Relaxed structures from a DFT study of the P vacancy at the perfect screw dislocation in InP (F-43m)

They can include metastable forms and reference structures, such as a clean host or a free molecule. Learned potentials proposed many of the starting structures, and made any amorphous part.

The defect in the dipole's cell (In288P287, charge +3), relaxed in r2SCAN:
575
Lattice="22.1075 -20.4519 2.0873 21.4886 20.4519 -2.0897 0 0 16.707" pbc="T T T"
In 31.327 10.643 -1.03
P 14.398 9.725 -0.799
P 28.91 9.818 -0.813
In 14.39 7.167 -0.709
P 19.253 6.377 -0.554
P 26.51 6.43 -0.636
P 21.649 9.807 -0.578
In 16.805 10.59 -0.637
In 24.06 10.675 -0.629
P 16.802 13.149 -0.591
In 26.461 14.103 -0.647
In 21.659 7.249 -0.543
P 24.049 13.235 -0.542
In 19.206 14.023 -0.504
P 19.177 16.578 -0.323
In 21.575 17.463 -0.315
In 42.331 0.417 0.041
P 21.47 20.01 -0.009
P 39.939 -0.478 0.052
In 34.838 0.336 0.057
In 6.008 0.497 0.11
P 26.797 -3.769 0.403
In 14.695 -3.071 0.415
P 5.912 3.037 0.421
In 29.198 -2.863 0.505
In 37.413 3.765 0.464
P 35 2.888 0.643
P 12.344 -4.042 0.741
In 8.323 3.848 0.682
In 12.284 -6.56 0.822
P 8.328 6.417 0.787
P 31.638 -7.209 0.867
In 32.564 7.217 0.9
P 10.75 9.777 1.021
P 32.551 9.778 1.021
In 30.18 3.758 1.121
In 10.746 7.209 1.132
P 9.837 -7.249 1.182
In 34.042 -6.388 1.248
P 30.165 6.337 1.17
In 13.174 10.583 1.252
In 27.7 10.692 1.298
P 33.996 -3.76 1.373
P 13.227 2.892 1.377
P 15.615 6.34 1.414
P 25.283 9.836 1.445
P 27.696 13.257 1.405
P 11.143 -0.608 1.524
P 22.878 6.408 1.549
In 18.024 7.203 1.52
In 25.286 7.277 1.454
P 18.017 9.762 1.466
In 20.426 10.632 1.513
In 15.587 14.003 1.485
P 4.936 -3.787 1.647
In 7.334 -2.877 1.564
P 27.767 3.011 1.556
In 15.624 3.781 1.576
P 20.412 13.191 1.584
In 22.818 14.063 1.565
In 36.448 -3 1.676
P 20.5 2.968 1.718
In 22.897 3.853 1.692
In 27.926 0.479 1.847
P 22.779 16.618 1.759
P 25.51 -0.401 2.018
In 13.454 0.384 2.003
In 20.602 0.424 2.044
P 18.21 -0.462 2.104
P 36.229 -0.464 2.078
In 38.677 0.399 2.134
In 2.364 0.453 2.091
P 7.223 -0.355 2.179
P 20.793 -17.486 2.417
In 23.196 -16.601 2.42
P 23.133 -3.819 2.388
In 18.282 -3.013 2.385
In 25.536 -2.94 2.44
P 15.884 -3.889 2.527
P 38.648 2.937 2.52
In 4.711 3.875 2.525
P 23.179 -14.044 2.574
In 18.333 -13.252 2.616
In 20.743 -9.817 2.623
P 20.742 -7.254 2.564
In 23.148 -6.38 2.572
P 15.922 -14.123 2.721
In 25.587 -13.175 2.65
P 18.335 -10.69 2.677
P 25.591 -10.611 2.678
P 28.009 -7.175 2.728
In 15.892 -6.446 2.671
P 30.451 -3.752 2.723
In 11.032 -3.014 2.7
In 27.999 -9.74 2.82
P 9.549 3.126 2.843
In 33.846 3.794 2.82
In 13.486 -9.858 2.887
P 13.488 -7.303 2.924
In 30.429 -6.339 2.918
P 33.784 6.352 2.952
In 9.472 0.589 3.091
In 31.333 10.664 3.142
P 35.288 -7.306 3.316
In 8.625 -6.33 3.313
P 31.376 3.11 3.3
P 11.983 6.346 3.27
In 28.933 7.236 3.28
P 28.921 9.805 3.344
In 11.985 3.774 3.393
P 14.38 9.763 3.388
P 8.657 -3.755 3.517
P 26.514 6.42 3.525
In 14.392 7.197 3.474
In 16.797 10.605 3.542
In 24.054 10.666 3.545
In 26.456 14.094 3.522
In 32.803 -3.063 3.572
In 26.524 3.868 3.648
P 19.243 6.358 3.623
In 21.65 7.236 3.633
P 21.645 9.795 3.598
P 16.783 13.166 3.59
P 24.046 13.225 3.631
P 37.673 -3.892 3.734
P 16.852 2.921 3.711
In 19.192 14.034 3.679
In 3.693 -2.952 3.781
P 24.126 2.999 3.786
In 19.26 3.801 3.781
In 40.075 -3.013 3.863
P 19.151 16.591 3.866
In 21.554 17.471 3.874
P 21.847 -0.438 4.125
P 28.937 -0.419 4.109
In 16.895 0.383 4.13
In 24.235 0.455 4.066
In 31.11 0.783 4.113
P 14.457 -0.484 4.247
P 39.981 -0.465 4.156
P 3.516 -0.416 4.175
In 42.375 0.419 4.188
P 21.44 20.018 4.197
In 35.306 0.418 4.323
In 5.891 0.456 4.252
P 24.417 -17.452 4.49
In 19.57 -16.644 4.529
P 19.505 -3.867 4.478
In 21.902 -2.985 4.451
In 19.524 -6.423 4.648
P 26.743 -3.79 4.59
In 14.629 -3.03 4.589
P 5.936 3.019 4.6
P 19.554 -14.086 4.69
P 26.799 -14.02 4.744
In 21.961 -13.211 4.669
P 21.958 -10.65 4.715
P 17.12 -7.295 4.743
P 24.361 -7.219 4.682
In 29.155 -2.957 4.729
In 37.447 3.797 4.662
In 14.717 -13.27 4.842
In 17.122 -9.852 4.777
In 24.367 -9.782 4.755
In 26.768 -6.354 4.786
In 29.208 -13.172 4.929
P 14.716 -10.719 4.933
P 29.208 -10.614 4.923
P 12.189 -3.775 4.889
P 33.017 -0.658 4.856
P 35.041 2.917 4.859
In 8.319 3.964 4.903
P 31.637 -7.255 5.046
In 12.228 -6.369 4.988
P 8.313 6.497 4.977
In 32.567 7.231 5.084
In 31.63 -9.817 5.158
P 10.751 9.787 5.202
P 32.55 9.79 5.193
In 10.753 7.223 5.309
P 9.83 -7.22 5.36
In 34.082 -6.573 5.419
P 30.132 6.455 5.387
P 34.145 -4.049 5.516
In 30.086 3.925 5.475
In 13.17 10.593 5.473
In 27.692 10.679 5.455
P 13.212 2.828 5.59
P 15.608 6.316 5.588
In 25.287 7.266 5.625
P 18.015 9.756 5.638
P 25.279 9.824 5.615
P 27.68 13.239 5.576
In 7.355 -2.922 5.716
P 22.879 6.399 5.72
In 18.018 7.193 5.697
In 20.425 10.63 5.688
In 15.575 13.991 5.687
In 22.824 14.066 5.739
P 4.942 -3.802 5.818
P 27.704 3.031 5.764
In 15.613 3.75 5.765
P 20.415 13.191 5.755
In 36.501 -3.071 5.854
P 20.502 2.964 5.888
In 22.901 3.845 5.866
P 22.789 16.625 5.929
In 27.699 0.498 6.15
In 9.446 0.553 6.05
P 18.208 -0.476 6.194
P 25.343 -0.415 6.227
In 20.594 0.416 6.168
P 36.562 -0.538 6.28
P 7.104 -0.415 6.307
In 38.897 0.402 6.322
In 2.349 0.451 6.311
In 13.354 0.346 6.437
In 18.267 -3.022 6.54
P 20.8 -17.487 6.59
In 23.2 -16.607 6.592
P 23.102 -3.833 6.574
In 25.498 -2.952 6.633
P 23.182 -14.051 6.749
P 20.731 -7.258 6.749
P 15.872 -3.903 6.657
P 38.687 2.931 6.696
In 4.708 3.873 6.679
In 18.341 -13.241 6.796
In 25.588 -13.181 6.829
In 20.74 -9.818 6.804
In 15.89 -6.458 6.829
In 23.136 -6.39 6.755
P 15.931 -14.103 6.912
P 18.333 -10.683 6.862
P 25.581 -10.623 6.855
P 27.984 -7.216 6.899
P 30.421 -3.831 6.884
In 13.484 -9.854 7.025
In 27.993 -9.776 6.993
P 13.477 -7.298 7.02
P 9.537 2.99 6.971
In 33.74 3.781 7.023
In 30.401 -6.392 7.086
In 11.038 -3.125 7.131
P 32.979 -0.673 7.085
P 33.77 6.346 7.131
In 31.326 10.653 7.325
P 11.969 6.339 7.444
In 8.605 -6.353 7.502
In 32.847 -3.19 7.512
P 31.329 2.95 7.472
In 11.938 3.773 7.546
In 28.89 7.311 7.495
P 28.899 9.855 7.531
P 35.269 -7.301 7.577
P 11.147 -0.608 7.613
In 14.391 7.166 7.649
P 14.397 9.724 7.565
P 8.608 -3.793 7.728
P 26.493 6.434 7.715
In 16.804 10.592 7.722
In 24.065 10.669 7.721
In 26.464 14.098 7.7
P 19.259 6.371 7.799
In 21.667 7.241 7.811
P 21.654 9.8 7.773
P 16.796 13.151 7.773
P 24.051 13.23 7.807
P 16.892 2.932 7.894
In 26.498 3.883 7.869
In 19.2 14.025 7.855
P 37.65 -3.907 7.969
In 3.705 -2.94 7.952
P 24.102 3.002 7.98
In 19.289 3.817 7.96
P 19.162 16.58 8.043
In 21.562 17.463 8.048
In 40.047 -3.019 8.067
P 28.877 -0.434 8.236
P 21.746 -0.44 8.319
In 35.162 0.335 8.258
In 17.113 0.404 8.305
In 24.123 0.457 8.281
P 14.777 -0.528 8.399
P 39.959 -0.479 8.44
P 3.595 -0.4 8.361
In 42.346 0.413 8.416
P 21.449 20.007 8.382
In 6 0.495 8.469
In 31.211 0.543 8.494
In 21.867 -2.987 8.63
P 24.411 -17.45 8.672
In 19.593 -16.63 8.709
P 19.469 -3.865 8.655
In 21.969 -13.211 8.844
In 19.503 -6.423 8.828
P 26.725 -3.813 8.759
In 14.699 -3.07 8.768
P 5.91 3.036 8.778
In 37.408 3.757 8.811
P 19.564 -14.079 8.866
P 26.802 -14.02 8.925
P 21.959 -10.653 8.892
In 24.366 -9.788 8.933
P 17.096 -7.288 8.924
P 24.354 -7.23 8.86
In 29.124 -2.934 8.854
In 14.698 -13.254 9.024
In 17.105 -9.848 8.959
In 26.761 -6.369 8.957
P 35.005 2.838 8.984
In 8.321 3.847 9.037
In 29.205 -13.153 9.141
P 14.688 -10.691 9.11
P 29.212 -10.598 9.115
P 12.347 -4.039 9.093
P 8.327 6.415 9.143
P 31.629 -7.234 9.226
In 12.286 -6.557 9.175
In 31.639 -9.802 9.343
In 32.56 7.238 9.263
P 10.751 9.774 9.378
P 32.554 9.798 9.377
P 9.838 -7.241 9.534
P 30.122 6.486 9.548
In 10.746 7.207 9.489
In 34.021 -6.385 9.616
In 30.126 3.952 9.565
In 13.172 10.588 9.615
P 13.231 2.892 9.732
In 27.696 10.702 9.658
P 33.973 -3.798 9.75
P 15.62 6.337 9.769
In 25.289 7.279 9.82
P 18.023 9.758 9.819
P 25.284 9.838 9.8
P 27.697 13.265 9.758
In 15.578 14.013 9.849
In 7.336 -2.877 9.915
P 11.15 -0.606 9.877
P 27.744 3.018 9.928
In 15.63 3.777 9.931
P 22.882 6.404 9.909
In 18.03 7.199 9.873
In 20.431 10.628 9.865
P 20.417 13.187 9.935
In 22.823 14.059 9.917
P 4.939 -3.791 9.997
In 36.406 -3.024 10.04
P 20.505 2.965 10.083
In 22.904 3.849 10.069
P 22.782 16.614 10.11
In 27.673 0.461 10.29
P 25.313 -0.42 10.396
In 13.462 0.384 10.357
In 20.605 0.422 10.428
P 18.212 -0.462 10.47
P 36.187 -0.495 10.464
P 7.225 -0.355 10.532
In 2.346 0.449 10.462
In 38.63 0.377 10.513
P 23.089 -3.839 10.743
In 18.283 -3.014 10.745
P 20.801 -17.488 10.775
In 23.202 -16.602 10.777
In 25.483 -2.953 10.794
P 23.18 -14.047 10.93
P 20.725 -7.266 10.92
In 23.128 -6.394 10.928
P 15.884 -3.888 10.884
P 38.638 2.923 10.867
In 4.709 3.875 10.883
In 18.33 -13.258 10.969
In 25.587 -13.179 11.006
P 18.327 -10.697 11.031
P 25.586 -10.617 11.034
In 20.734 -9.826 10.978
In 15.894 -6.444 11.027
P 30.428 -3.771 11.028
P 15.92 -14.132 11.072
P 27.997 -7.187 11.078
In 11.036 -3.012 11.053
In 13.489 -9.85 11.243
In 27.993 -9.748 11.173
P 9.549 3.127 11.197
In 33.794 3.782 11.167
P 13.49 -7.296 11.279
In 30.413 -6.34 11.261
P 33.792 6.349 11.294
In 9.475 0.59 11.442
In 31.286 0.577 11.355
In 31.336 10.678 11.501
P 31.356 3.115 11.608
P 11.984 6.346 11.625
P 35.283 -7.302 11.678
In 8.628 -6.325 11.667
In 11.986 3.774 11.747
In 28.92 7.286 11.691
P 14.385 9.76 11.742
P 28.916 9.846 11.719
In 14.395 7.195 11.826
P 8.66 -3.751 11.869
In 32.746 -2.919 11.867
P 26.513 6.432 11.898
In 16.801 10.604 11.893
In 24.058 10.666 11.903
P 16.79 13.165 11.94
In 26.461 14.092 11.881
In 26.545 3.874 12.024
P 19.247 6.357 11.979
In 21.654 7.236 11.991
P 21.649 9.794 11.952
P 24.05 13.224 11.985
In 19.198 14.033 12.028
P 37.644 -3.881 12.11
In 3.696 -2.957 12.133
P 16.857 2.92 12.068
In 19.264 3.8 12.142
In 40.044 -3.011 12.226
P 24.143 3.004 12.167
P 19.153 16.59 12.211
In 21.556 17.469 12.223
P 29.026 -0.329 12.338
P 3.52 -0.421 12.531
P 21.852 -0.431 12.525
In 16.901 0.384 12.495
In 24.241 0.462 12.515
P 21.434 20.016 12.543
P 14.462 -0.481 12.605
P 39.893 -0.468 12.567
In 42.306 0.411 12.569
In 5.893 0.456 12.605
In 35.035 0.325 12.706
P 19.506 -3.865 12.841
In 21.902 -2.981 12.82
P 24.415 -17.453 12.85
In 19.559 -16.651 12.879
P 26.728 -3.782 12.93
In 14.633 -3.028 12.946
In 29.103 -2.839 12.939
P 19.551 -14.092 13.043
In 21.958 -13.214 13.023
P 24.361 -7.217 13.034
In 19.524 -6.422 13.008
P 5.937 3.02 12.955
In 37.414 3.771 12.999
P 26.8 -14.019 13.101
P 21.956 -10.652 13.069
In 17.124 -9.851 13.134
In 24.365 -9.78 13.108
P 17.121 -7.294 13.1
In 26.767 -6.343 13.128
P 32.687 -0.605 13.07
In 14.718 -13.271 13.194
P 12.192 -3.769 13.244
P 35.019 2.881 13.182
In 29.209 -13.168 13.284
P 14.72 -10.719 13.286
P 29.212 -10.609 13.277
In 12.232 -6.363 13.344
In 8.32 3.967 13.257
P 8.315 6.501 13.331
P 31.642 -7.239 13.39
In 32.567 7.232 13.423
In 31.633 -9.804 13.51
P 32.555 9.792 13.544
P 10.753 9.796 13.553
P 9.833 -7.208 13.716
P 30.154 6.417 13.742
In 10.754 7.23 13.661
In 34.08 -6.523 13.764
P 34.115 -3.974 13.817
In 30.174 3.858 13.764
In 13.172 10.601 13.817
In 27.693 10.685 13.836
P 13.21 2.828 13.942
P 15.609 6.315 13.939
P 27.68 13.244 13.943
In 18.018 7.194 14.047
In 25.289 7.272 13.991
P 18.018 9.756 13.988
P 25.279 9.83 13.978
In 20.427 10.63 14.039
In 15.584 13.997 14.032
In 7.36 -2.922 14.068
P 27.775 3.031 14.12
In 15.61 3.75 14.117
P 22.88 6.406 14.083
P 20.42 13.191 14.105
In 22.828 14.066 14.091
P 4.948 -3.804 14.17
In 36.468 -3.028 14.228
In 22.907 3.852 14.23
P 20.507 2.968 14.251
P 22.797 16.624 14.275
In 9.449 0.554 14.399
In 27.97 0.494 14.503
P 18.216 -0.472 14.563
P 25.533 -0.373 14.612
In 20.603 0.421 14.557
P 36.311 -0.517 14.734
P 7.109 -0.415 14.657
In 38.702 0.379 14.718
In 2.345 0.452 14.659
In 13.348 0.346 14.791
P 20.783 -17.491 14.946
In 23.187 -16.611 14.947
P 23.136 -3.812 14.934
In 18.273 -3.017 14.902
P 15.876 -3.899 15.015
In 25.535 -2.915 14.99
P 38.652 2.925 15.049
In 4.706 3.876 15.031
P 23.18 -14.051 15.104
In 18.335 -13.247 15.148
P 20.744 -7.25 15.105
In 23.151 -6.373 15.11
In 25.587 -13.175 15.183
P 18.337 -10.686 15.216
P 25.587 -10.613 15.208
In 20.744 -9.813 15.159
P 27.996 -7.192 15.246
In 15.893 -6.455 15.185
P 30.387 -3.778 15.181
P 15.928 -14.12 15.26
In 28 -9.761 15.344
P 9.537 2.99 15.323
In 33.791 3.818 15.329
In 13.488 -9.852 15.377
P 13.48 -7.295 15.374
In 30.413 -6.367 15.425
In 11.037 -3.124 15.486
P 33.787 6.37 15.472
P 31.446 2.829 15.722
In 32.801 -3.33 15.846
In 31.963 0.228 15.78
P 11.968 6.342 15.794
P 35.275 -7.286 15.91
In 8.605 -6.351 15.86
In 11.936 3.775 15.897
In 28.927 7.261 15.85
P 11.143 -0.608 15.967
P 8.607 -3.792 16.085
P 16.885 2.935 16.246
In 26.524 3.877 16.184
P 37.656 -3.9 16.309
In 3.712 -2.939 16.301
P 24.127 3.001 16.332
In 19.28 3.825 16.31
In 40.056 -3.021 16.413
P 29.394 -0.357 16.573
In 24.231 0.454 16.637
P 3.605 -0.399 16.702
P 21.825 -0.423 16.679
In 17.1 0.408 16.658
P 14.768 -0.529 16.753
P 24.408 -17.449 17.023
P 19.492 -3.853 17.011
In 21.894 -2.973 16.987
In 19.566 -16.643 17.06
P 19.558 -14.086 17.22
In 21.964 -13.209 17.197
P 21.968 -10.647 17.244
P 24.384 -7.207 17.212
In 19.516 -6.412 17.181
P 26.804 -14.016 17.277
In 17.113 -9.84 17.311
In 24.375 -9.772 17.286
P 17.107 -7.279 17.277
In 26.794 -6.335 17.312
In 14.714 -13.244 17.37
In 29.207 -13.145 17.493
P 14.698 -10.683 17.462
P 29.216 -10.586 17.466
In 31.644 -9.788 17.692
